Calculations on a 5-layer stack of WSe2 in AbA CaC AcA BaB AbA stacking (site order: bottom to top, uppercase = anion) with DFT (LDA) (remark: not checked against measurements) yield an atom-averaged electrostatic potential of layer 2 minus that of layer 1 (counting from the bottom) of 76.7 mV, an atom-averaged electrostatic potential of layer 3 minus that of layer 2 (counting from the bottom) of 2.2 mV, an atom-averaged electrostatic potential of layer 4 minus that of layer 3 (counting from the bottom) of 63.0 mV and an atom-averaged electrostatic potential of layer 5 minus that of layer 4 (counting from the bottom) of -12.1 mV.
Calculations on amorphous-phase Ti$_{38}$B$_{25}$N$_{37}$ (spin-degenerate, interatomic distances up to the covalent bond length sum r$_A$ + r$_B$ plus 0.45 Å) with DFT-r2SCAN (remark: a learned potential made the glass) yield a mean B-B bond length of 1.76 angstrom, a ⟨d(B–N)⟩ of 1.48 angstrom, a ⟨d(B–Ti)⟩ of 2.45 angstrom, a ⟨d(N–Ti)⟩ of 2.12 angstrom and a mean Ti-Ti bond length of 3.10 angstrom.
Calculations on the recoil ejection of O from the surface of bare α-quartz SiO2(0001), closed by siloxane bridges (kick 50° from the outward normal at a random open azimuth to the O atom, which has 2 O-Si bonds to the surface and is outermost, 1.44 nm² cell at 0 K) with RPBE on r2SCAN geometries (remark: not checked against measurements) yield an E$_{removal}$ (neutral O to infinite separation, unrelaxed) of 8.29 eV.
With r2SCAN with HSE06 band edges, we obtain for interstitial Mn in zinc-blende GeSi (F-43m) (remark: a lower state may be missing; such peaks were too low in GaN) a luminescence band maximum for radiative capture of a hole by the defect with charge 0 of 0.59 eV.
Calculations on methoxytrimethylsilane adsorbed on clean W(110) (1.13 nm² surface unit cell) with r2SCAN+rVV10 yield a shortest O–W distance between the molecule and the surface (O in the molecule, W in the surface) of 2.30 angstrom, a largest Si-O bond stretch on adsorption of 4 % and a net QTAIM (Bader) charge of the adsorbed species of -0.08 e.
Calculations on substitutional Cl at the O site in a-InGaZnO with In:Ga:Zn = 4:2:3 (O site, original bond lengths Ga–O 1.82 Å, Zn–O 1.97 and 2.02 Å, In–O 2.26 Å) with DD-PBE0 (remark: a learned potential made the glass; not checked against measurements; one site in one model; includes a lasting rearrangement of the glass) yield a V_O filling energy per ½Cl$_2$ (charge 0 vacant, +1 occupied, ε$_F$ at the CBM, negative if energy is released) of -1.42 eV and a V_O filling energy per ½Cl$_2$ (charge +2 vacant, +1 occupied, ε$_F$ at the CBM, negative if energy is released) of -1.65 eV.
Calculations on gaseous InH2(OEt) (name: ethoxodihydridoindium) with binary-encounter-Bethe (BEB) theory on Hartree-Fock orbitals with an ωB97M-V threshold (remark: not checked against measurements) yield a total EI cross section (10 eV) of 0.121 Å², a total EI cross section (12 eV) of 0.630 Å², a total EI cross section (15 eV) of 1.79 Å², a total EI cross section (20 eV) of 4.32 Å², a total EI cross section (30 eV) of 7.92 Å² and a total EI cross section (50 eV) of 11.2 Å².
Calculations on Pt on Si's site in diamond cubic Si (Fd-3m) (net spin 0 μB at charge 0 and 1 μB at charge -1) with DD-r2SCAN (remark: the spin is unsure; other motions may carry the capture; the carrier changes its orbital on the way; such barriers missed their lab check, and real ones can be far lower) yield a Marcus barrier height for hole trapping at the defect with charge -1 of 0.96 eV.
With ωB97M-V/C-PCM//B3LYP-D4, we obtain for In–O bond cleavage in In(OH)$_2$(H$_2$O)-OIn(OH)$_2$(H$_2$O) (a cluster model of In$_2$O$_3$) by HF in aqueous solution (3 additional explicit water molecules, 1 M etchant, alternative to the lowest pathway found, incoming group binds to the metal first) (remark: this method missed its lab check; the metal has fewer neighbors than in many solids, so may react far more easily than its film; the metal may hold too few waters; ωB97M-V's barriers on metals are below measured ones; forms with a further bridge, which can be much lower, were left out) a Gibbs free energy barrier at 25 °C (largest rise from the reactants or any preceding minimum) of 77.5 kJ mol⁻¹.
Calculations on the gas-phase dissociative ionization e⁻ + ZrCpCl → ZrCp + Cl⁺ + 2 e⁻ with B2GP-PLYP-D3(BJ)//ωB97X-D3(BJ) (remark: not checked against measurements; a ground state's spin is unsure) yield a thermochemical reaction threshold ΔE(0 K) of 18.63 eV.
With harmonic transition-state theory on optB88-vdW//rev-vdW-DF2, we obtain for the reaction Rh(C2H4)2(Cp)* + O* → Rh(cyclo[CCHCHCHCH])(C2H4)2* + OH* on Rh(211) (remark: the same calculation in rev-vdW-DF2 missed its lab check on barriers) a 200 °C forward rate constant per site at unit coverages, log10(k/s⁻¹) of -1.1, a 300 °C forward rate constant per site at unit coverages, log10(k/s⁻¹) of 1.4, a 400 °C forward rate constant per site at unit coverages, log10(k/s⁻¹) of 3.1 and a log10 of the reverse reaction rate per site in s⁻¹ at unit coverages and 300 °C of -11.7.
With ωB97M-V//r2SCAN+rVV10, we obtain for the reaction [C5H7O2]* + Ru(tmm)(CO)3 → [C5H7O2]Ru(tmm)(CO)2* + CO (Ru(tmm)(CO)3 = tricarbonyl(trimethylenemethane)ruthenium) at a full inhibitor layer of acetylacetone (enol) (bound by Hacac + OH* → C5H7O2* + H2O; 3.6 per nm²) on amorphous Al2O3 with 7.2 OH per nm² (1.11 nm² cell) (remark: not checked against measurements; an unconfirmed saddle; one patch of a glass that a learned potential made; the slab has a lower form) a TS energy relative to separated reactants of 1.11 eV and a transition-state energy relative to the adsorbed state of 1.76 eV.